Simulation summary

Crystal; Case; Method; Remark; Result
a-Si3N4 (NH2 areal density = 4.3 nm⁻², NH areal density = 4.3 nm⁻²); etch step (*N)3Si(NH2) + HF(g) + HF(g) → (*N)3SiF + HF(g) + NH3(g) (HF replacing NH2, with a second HF as the proton's relay), at the Si that starts bonded to N at 1.72, N at 1.75, N at 1.77 and N at 1.77 Å, whose 1.72 Å bond breaks, 1.16 nm² cell; r2SCAN+rVV10; "not checked against measurements; its edge-sharing tetrahedra may be unusually reactive; one patch of a glass that a learned potential made; one site of one small amorphous model; the surface is metastable, as it has a lower form"; "reaction energy from separated reactants to separated products -1.06 eV; ΔE_rxn from isolated reactants to adsorbed products (before desorption) -2.01 eV; E_des (both gaseous products together) 0.95 eV"
the aqueous cleavage of the Ge-Ge bond of Ge(OH)F2-GeH3 (a cluster model of germanium) by water; 3 further explicit waters, in pure water, associative path; r2SCAN-D4/SMD//B3LYP-D4; this method missed its lab check; "ΔG(separated reactants → reactant complex) at 25 °C 16.8 kJ/mol; ΔG_TS1 referenced to the separate reactants (Ge–O bond making and H transfer, T = 25 °C) 44.9 kJ/mol; Gibbs energy change from the separated reactants to the first intermediate (adduct) at 25 °C 17.1 kJ/mol; free energy of the Ge–Ge cleavage transition state TS2 at 25 °C relative to the reactants at infinite separation 162.0 kJ/mol; ΔG(IM2) relative to isolated reactants (bond cleaved, new group on central atom, T = 25 °C) 154.8 kJ/mol; ΔG(separated reactants → product complex) at 25 °C 16.0 kJ/mol"
reaction Si2Cl6* → 2 SiCl3* on Si-terminated CoSi2(111) precovered with 2.7 (EtCp) per nm²; 1.49 nm² cell; harmonic transition-state theory on rev-vdW-DF2; "this method missed its lab check on clean surfaces' barriers; only an estimate, as no saddle converged; may be too fast, as any rise to the separated fragments isn't counted"; "base-10 logarithm of the forward reaction rate constant in s⁻¹ at 200 °C -13.8; base-10 logarithm of the forward reaction rate constant in s⁻¹ at 300 °C -8.9; base-10 logarithm of the forward reaction rate constant in s⁻¹ at 400 °C -5.4; base-10 logarithm of the reaction probability per incident gas molecule at 300 °C, if not blocked by the layer -22.5"
Ru(10-10) with a terrace O coverage of 1.1 nm⁻²; etch step *Ru + *O → RuO(g) (the Ru is an adatom, and takes O from the terrace), 0.92 nm² cell; rev-vdW-DF2//r2SCAN+rVV10; "not checked against measurements; its electronic state is in doubt; r2SCAN+rVV10's magnetism here may be an artefact; the open-shell product is less sure"; ΔEr for forming the separated products 6.50 eV
gas-phase ligand exchange SiH2(CH3)[N(CH3)2] + BH3 ⟶ SiH3N(CH3)2 + BH2CH3; -; PW6B95-D3(BJ)//ωB97X-D3(BJ); not checked against measurements; reaction enthalpy ΔHr (298 K) -11.6 kJ/mol
slab model of the tetragonal Hf0.5Zr0.5O2 (112) surface (P42/nmc, free-standing, 8 cation layers); indexed on a 3.6 × 3.6 × 5.2 Å cell, Hf and Zr in alternate planes, with 3 × (O replaced by NH) on each face per 37 Å² cell; PBEsol on r2SCAN+rVV10 geometries; "not checked against measurements; it may have no barrier to the lower form; only metastable"; "surface formation energy (mean of both faces, relative to the crystal and free NH3 and H2O at 0 K) 2.6 J m⁻²; energy with respect to the bulk monoclinic (P21/c) phase and isolated NH3 and H2O molecules at 0 K 857.8 meV per cation"
diffusion of the N vacancy along the Σ17 (410)[001] symmetric tilt grain boundary in rock-salt TiN; -; r²SCAN; not checked against measurements; "Em along [001] 1.90 eV; Em along [1-40] 2.76 eV; migration barrier along the easiest direction, referenced to bulk -1.88 eV; migration barrier in the easiest direction minus the bulk's, plus the segregation energy -1.79 eV"
atomic F adsorbed on Ru/Si-terminated CsCl-type RuSi(110) precovered with 10.3 F per nm²; 0.97 nm² cell; rev-vdW-DF2; "the surface itself rearranges; the layer rearranges into a lower form than its reference; an adsorbed state may be short-lived; the search may have missed a lower arrangement of the layer; may include a further rebuilding of the surface; the layer is metastable"; d_min(F–Si), adsorbate F to surface Si 1.60 Å
Si(100)-(2×1), with one H on each dimer atom; "band of the wag of CH2 bonded to C and Si (mixed with the rock of CH3 bonded to C; one mode per cell) at the reacting site after the step Si-H* + Si(nPr)Cl3 → Si-Si(nPr)Cl2* + HCl, 1.2 nm² cell"; r2SCAN+rVV10; "not checked against measurements; the product may have lower forms"; IR intensity per cell from the dynamic dipole normal to the surface 0.5 km/mol
interstitial Ga near the interface of amorphous HfO2 on amorphous In3GaZn2O8; 0.0 Å into the amorphous In3GaZn2O8 from interface 2, bonded to 4 O at charge +3, bonded to 1 Ga + 3 O at charge +1; HISS; "one site in one model; one charge is only metastable; the glass itself may hold the carrier; includes a wider rearrangement of the stack; not converged with the cell's size; the same calculation in HSE06 missed its lab check"; (+3/+1) charge transition level above the a-In3GaZn2O8 VBM 3.68 eV
hydroxylated β-Ga2O3(010) slab with a terminal OH density of 5.8 nm⁻² and a bridging OH density of 5.8 nm⁻²; etch step *Ga + *OH + HF(g) + NH3(g) → *Ga-F + H2O(g) + NH3(g) (HF turning OH into H2O, with NH3 as the proton's relay), 1.37 nm² cell; r2SCAN+rVV10; -; "highest occupied level of the slab relative to the vacuum level before reaction -6.92 eV; slab LUMO energy vs. vacuum before the reaction step -3.52 eV; top of the slab's occupied states relative to vacuum at the end of the step, with any evolved gas removed -7.23 eV; E_LUMO of the reacted slab (E_vac = 0, any gas product removed) -3.91 eV"
amorphous In-Ga-Zn oxide (In:Ga:Zn = 1:4:1); "Ga atom (with a share of the trapped electrons; neighbours O at 1.88, 1.94 and 1.96 Å; nearest metal Ga at 2.59 Å; 1.41 Å from the defect) at an O vacancy (charge 0; the missing O was bonded to 3 Ga and 1 Zn; nearest metals Ga at 1.4 Å, Ga at 1.8 Å, Ga at 2.4 Å, Zn at 2.5 Å and Ga at 3.7 Å)"; r²SCAN; a learned potential made the glass; change in atomic-sphere s occupancy Δns (same atom, with the defect minus without) 0.10